{"compound": "cubic Ga12Lu4Pd", "space_group": "Im-3m", "method": "DFT (r2SCAN)", "length of lattice vector a [Å]": 8.458}
{"compound": "amorphous WO3 with 4.1 OH per nm² (a model of tungsten's native oxide), carrying the product of Mo(CO)6 → Mo(CO)5* + CO", "system": "reaction Mo(CO)5* + H2 → Mo(CO)4(H2)* + CO, supercell area of 1.46 nm²", "method": "r²SCAN+rVV10", "remark": "one patch of a glass that a learned potential made; the precursor's own reaction is doubtful; the reference surface relaxed to a lower form", "newly formed Mo-H bond length in the product [Å]": 2.01}
{"compound": "cyclo[C(CH(CH3)2)CH2CH2C(CH3)CHCH](ads) on Ru(10-15)", "method": "detailed balance with unit sticking on rev-vdW-DF2", "remark": "this method missed its lab check on binding energies", "common logarithm of the desorption rate coefficient k_des in s⁻¹ at 200 °C": -15.8, "common logarithm of the desorption rate coefficient k_des in s⁻¹ at 300 °C": -9.7, "common logarithm of the desorption rate coefficient k_des in s⁻¹ at 400 °C": -5.4}
{"compound": "conversion of Ta(NH3)Cl3* to Ta(HCl)(NH2)Cl2* on N-terminated ε-TaN(10-11)", "method": "r²SCAN+rVV10//rev-vdW-DF2", "remark": "the same calculation in rev-vdW-DF2 missed its lab check", "energy barrier for the surface reaction from the adsorbed initial state [eV]": 2.31}
{"compound": "hexagonal CSi", "space_group": "P63mc", "system": "4H phase, strain applied normal to the (10-10) plane with in-plane lattice vectors fixed", "method": "DFT (r2SCAN)", "longitudinal elastic constant CL in the small-strain limit [GPa]": 528}
{"compound": "rutile GeO2", "system": "Va_Ge, charge 0, spin 1, about Cs symmetry, nucleus: Ge with 6 O at 1.78 to 2.13 Å, 2.83 Å from the atom with the most spin", "method": "r²SCAN on HSE06 geometries", "remark": "a lower, rearranged state exists; the state is in doubt; the ground state is unsure; the isotropic part lacks core polarization", "⁷³Ge Fermi contact hyperfine interaction [MHz]": -0.77, "b(⁷³Ge) (hyperfine tensor with A∥ = a + 2b) [MHz]": -0.56}
{"compound": "amorphous phase of In-Ga-Zn-O with 1:2:1 cation stoichiometry", "system": "Ga atom (bonded to 4 O; 3.25 Å from the defect) at an O vacancy (charge +2; the missing O was bonded to 2 Ga and 1 Zn; nearest metals Zn at 2.1 Å, Ga at 2.7 Å, Ga at 2.9 Å, Ga at 3.3 Å and Ga at 3.3 Å)", "method": "HSE06 on r²SCAN geometries", "remark": "such values missed their lab check; a learned potential made the glass; includes a lasting rearrangement of the glass", "⁷¹Ga QCC (C_Q) [MHz]": 11.2}
{"compound": "reaction Cu(acac)2* → Cu(acac)* + acac* on Al-terminated θ-CuAl2(001) precovered with 1.6 CH3CH(CH2)CH3 per nm²", "system": "1.83 nm² cell, acac: acetylacetonate", "method": "harmonic transition-state theory on r²SCAN+rVV10//rev-vdW-DF2", "remark": "the same calculation in rev-vdW-DF2 missed its lab check on clean surfaces' barriers; a bond is so stretched that an adsorbate may be little more than its pieces; the layer rearranges into a lower form than its reference; a pose with a barely broken bond is lower; an adsorbed state may be short-lived; it may split as it lands; the surface itself rearranges; counts from the reactant's rearranged layer; no saddle, as the path falls straight to the products; may be too fast, as any rise to the separated fragments isn't counted", "decadic logarithm of the forward rate coefficient in s⁻¹ at 200 °C": 11.3, "decadic logarithm of the forward rate coefficient in s⁻¹ at 300 °C": 11.5, "decadic logarithm of the forward rate coefficient in s⁻¹ at 400 °C": 11.7}
{"compound": "amorphous phase of In-Ga-Zn-O with 1:1:4 cation stoichiometry", "system": "In atom (bonded to 6 O at 2.06 to 2.27 Å), defect-free quenched configuration #3", "method": "HSE06 on r²SCAN geometries", "remark": "such values missed their lab check, which had only other elements; a learned potential made the glass", "¹¹⁵In NMR quadrupolar coupling parameter C_Q [MHz]": 218}
{"compound": "non-crystalline HfAl2O5", "system": "reaction Hf-O + HF → Hf-F + H-O of one molecule with one Hf-O bond, typical-bond average, N = 3", "method": "PBE0-D3(BJ) on r²SCAN+rVV10 geometries", "remark": "the same calculation in r2SCAN+rVV10 missed its lab check on reaction energies; a learned potential made the glass; the search is unsure in glasses with a metal; many such bonds gave no path", "reaction energy ΔE referenced to the isolated molecule and the bare glass, negative if favorable [eV]": -0.24}
{"compound": "α-cristobalite SiO2(101) surface with a single-silanol density of 4.9 nm⁻²", "system": "reaction O-MoOCl3* + H2O + H2O → O-MoOCl2(OH)* + HCl + H2O (co-reactant's ligand exchange; following O-H* + MoOCl4 → O-MoOCl3* + HCl; the grafted Mo is bonded to one O of the surface), surface supercell of 1.63 nm²", "method": "RPBE//r²SCAN+rVV10", "remark": "r2SCAN+rVV10 missed its lab check on barriers; a lower path may exist; no saddle was found", "Ea (relative to the adsorbed state) [eV]": 0.74}
{"compound": "hydroxylated (0001) surface of wurtzite ZnO with 5.6 bridging OH groups per nm²", "system": "surface Zn atom (bonded to 3 O, and to C of the adsorbate; 1.1 Å below the adsorbate-free surface's top heavy atom) beside reacted GaMe3 (split into C2H6Ga (on O) and CH3 (on Zn)), surface coverage 0.92 nm⁻²", "method": "r²SCAN ΔSCF on r²SCAN+rVV10 geometries", "remark": "its lab check passed, but had no case like this; the slab has an unscreened polarization field; the slab's own field lowers the top's lines by roughly 0.2 eV against the substrate's; its calibration, in a metal, may not carry over; other products may be lower", "Zn 2p3/2 XPS peak position on a binding-energy scale zeroed at the adsorbate-free surface's vacuum level and calibrated with one measured line [eV]": 1023.78}
{"compound": "gaseous MgO", "system": "name: magnesium monoxide", "method": "PBE0-D3(BJ)//ωB97X-D3(BJ)", "remark": "not checked against measurements", "vertical IE [eV]": 7.78, "first adiabatic ionization energy [eV]": 7.75, "EA_ad [eV]": 1.66, "anion VDE [eV]": 1.68}
{"compound": "amorphous phase of In-Ga-Zn-O with 5:1:6 cation stoichiometry", "system": "Zn atom (bonded to 4 O; to 5 O without the defect; 3.75 Å from the defect) at interstitial H (charge -1; as a hydroxyl; nearest metals Zn at 2.4 Å, In at 2.6 Å, In at 2.8 Å, In at 2.9 Å and In at 3.1 Å)", "method": "DFT (r2SCAN)", "remark": "not checked against measurements; a learned potential made the glass; metals trap two of the electrons, and in HSE06 such forms are almost never as stable as charge +1; includes a lasting rearrangement of the glass; without the cell's charged background, about 0.2 eV higher per unit of positive charge; with the core hole its sign may differ", "initial-state Zn 1s core-level shift (CLS) from the mean Zn binding energy in the defect-free film [eV]": 0.57, "defect-induced initial-state shift in the Zn 1s binding energy of the same atom [eV]": 0.27}
{"compound": "gaseous Y(SH)", "system": "name: (sulfanyl)yttrium", "method": "ωB97M-V without VV10//ωB97X-D3(BJ)", "dipole moment [D]": 2.68}
{"compound": "tetragonal CaNi2Si2", "space_group": "I4/mmm", "method": "r²SCAN + SOC", "remark": "not checked against measurements", "resistivity–mean free path product for transport along a, constant-λ approximation [×10⁻¹⁶ Ω m²]": 8.80, "ρλ along the c axis at constant λ [×10⁻¹⁶ Ω m²]": 11.4, "product of bulk resistivity and electron mean free path, averaged over current directions, with constant mean free path [×10⁻¹⁶ Ω m²]": 9.52}
{"compound": "substitutional nitrogen impurity (N_O) in an amorphous oxide of Ga and Zn in the atomic ratio 2:1", "system": "on a threefold-coordinated O site with Ga neighbors at 1.84, 1.86 and 1.89 Å in the pristine host", "method": "DD-PBE0", "remark": "a learned potential made the glass; not checked against measurements, and a related check on crystals missed; a single hole may be bound too weakly; one site in one model", "correlation energy U [eV]": 0.42}
{"compound": "Si(111) with 100% of its topmost atoms present as Si–H (one H each)", "system": "band of the bend of SiH bonded to three Si (8 modes per cell) at the reacting site before the step Si-H* + MoO2Cl2 → Si-MoO2Cl* + HCl, simulation cell of 1.2 nm²", "method": "r²SCAN+rVV10", "harmonic freq. (intensity-weighted avg.) [cm^-1]": 626, "ω_harm (D in place of H) [cm^-1]": 466}
{"compound": "gaseous Si(nBu)F3", "system": "name: butyltrifluorosilane", "method": "PBE0-D3(BJ)//ωB97X-D3(BJ)", "remark": "this method's mean absolute error is over its lab check's limit; the ion is at best metastable; a dipole-bound anion wouldn't show in this basis", "EA_ad [eV]": -0.82}
{"compound": "sphalerite-type Al0.67Sc0.33N with Ge occupying 12.5% of the cation sublattice and compensating vacancies occupying 4.17% of it", "system": "relaxed lattice parameters and positions (zero stress), one Al24Sc16Ge6N48 SQS, no configurational averaging", "method": "r²SCAN+rVV10", "remark": "not checked against measurements", "relative energy (wurtzite phase = 0) [meV per formula unit]": 99.4}
{"compound": "Si–N bond rupture upon H2SO4 attack on the silicon nitride model compound SiF3-NHSiH3 in aqueous media", "system": "associative mechanism, 3 additional explicit waters, preformed etchant complex at 1 mol/L", "method": "ωB97M-V/SMD//B3LYP-D4", "remark": "this method missed its lab check; no saddle was found, so a constrained structure stands in for it", "electronic energy change from the separated reactants to transition state 3 (Si-N bond dissociation) [kJ mol⁻¹]": -22.7}
{"compound": "triclinic ordered Hf0.5Zr0.5O2", "space_group": "P-1", "system": "Na_i, ordered phase of the alloy", "method": "DD-RSH-CAM", "remark": "a lower state may be missing; the carriers may be the host's own; this method missed its lab check", "donor level (+1/0) above Ev [eV]": 5.80, "donor ionization energy (+1/0) [eV]": 0.72}
{"compound": "adsorbate-free Mo(110)", "system": "surface Mo atom (bonded to 10 Mo, and to Hf and I of the adsorbate; level with the adsorbate-free surface's top heavy atom; one of 4 alike) beside intact adsorbed HfI4, surface coverage 0.89 nm⁻²", "method": "RPBE ΔSCF on r²SCAN+rVV10 geometries", "remark": "its lab check passed, but had no case like this; partly dissociated, with a bond stretched by over 18%", "Mo 3d5/2 core-level binding energy relative to EF (calibrated against one experimental peak) [eV]": 227.65, "Mo 3d5/2 relative binding energy (substrate line set to zero) [eV]": -0.25}
{"compound": "dissociative electron attachment to gas-phase AlCl(NCO) yielding Al(NCO)⁻ + Cl", "method": "PBE0-D3(BJ)//ωB97X-D3(BJ)", "remark": "not checked against measurements", "Eth (thermochemical, 0 K) [eV]": 2.81}